Computed values

KLiTa2O6 (C2) by r²SCAN -> mh* (harmonic average over directions) 1.641 m0
BaSrSbVO6 (Pm) by PBEsol (remark: doubtful: the cell and its end members may not have kept one structure) -> E_mix (ref. Ba2SbVO6 and Sr2SbVO6, both Pm) 8.083 meV/atom
B-Ta2O5, neutral vacant oxygen site (site 1 of 3), 28-atom cell by HSE06@PBE -> theoretical maximum bandgap in the neighbourhood of the Fermi energy 2.695 eV, theoretical energy separation between the highest filled and lowest empty states 2.086 eV [measured: Ta2O5 (phase not stated): band gap 4.0 eV (n-type)]
NbTiO4 (P-421m) by MACE-MPA-0 (machine-learned potential) -> Hill shear modulus 73.95 GPa, E_VRH 197.0 GPa, elastic constant C11 250.8 GPa, elastic constant C12 170.6 GPa, elastic constant C13 154.0 GPa, elastic constant C33 300.6 GPa